Computed values

GeCSi2O8 (C2)
functional: DFT (PBE)
direction-averaged hole mass mh (harmonic mean): 2.790 mₑ

LaYCuO₄ (Aem2)
functional: MACE-MPA-0 (machine-learned potential)
remark: without LO-TO splitting
top zone-centre optical mode: 613 cm⁻¹

ordered BaHg₀.₅Zn₀.₅O₂ (P4/mmm)
functional: DFT (PBEsol)
a-axis length: 3.988 Å
unit cell dimension c: 9.226 Å
density: 6.844 g/cc
mean nearest-neighbour (NN) spacing: 2.171 Å

TaN (F-43m), on the lattice of HfN
functional: DFT (PBEsol)
mean nearest-neighbour (NN) spacing: 2.108 Å
average distance from the Ta site to its 4 nearest neighbors: 2.108 Å

CoSi₂ (P4/mmm)
functional: DFT (PBEsol)
remark: doubtful
spin polarization ratio near the Fermi energy: -19.03 %

La₂S₂Se (P3̄m1)
functional: DFT (PBEsol)
remark: doubtful
direction-averaged hole mass mh (harmonic mean): 1.684 mₑ

ordered Ge₀.₂Si₀.₈ (R3m), under biaxial strain of +0.75% in the (0001) plane
functional: DFT (PBE)
me*: 0.26 mₑ

MgCdZn₄O₆ (Cm), sheared by +1.8% between the [001] and [010] axes
functional: DFT (PBEsol)
calculated lowest direct bandgap: 0.727 eV

CdZnSnO₄ (Pmma), under biaxial strain of -0.8% in the (001) plane
functional: SevenNet-0 (machine-learned potential)
cell volume per atom: 13.3 Å³/atom

Au₂AgSn (P6̄m2)
functional: PET-OMat-S (machine-learned potential)
formation energy from the elements: -0.06 eV per atom

IrAgCu (P3m1)
functional: RPBE
remark: doubtful
average band velocity magnitude at EF: 3.859 10⁵ m/s

ordered Mg₀.₄Zn₀.₆O (R3m), under biaxial strain of +1.6% in the (0001) plane
functional: rigid-ion Morse (force field)
cell volume per atom: 12.0 Å³/atom